First-principles data

bare α-Al2O3(0001), surface Al atom (bonded to 3 O; level with the surface's top heavy atom; one of 7 alike) by r2SCAN ΔSCF on r2SCAN+rVV10 geometries → binding energy offset of the aluminum 2p3/2 photoemission peak from the substrate's own peak 0.35 eV, initial-state contribution to the substrate-referenced aluminum 2p3/2 binding-energy shift -0.15 eV, ΔBE_final(Al 2p3/2) vs. substrate peak 0.50 eV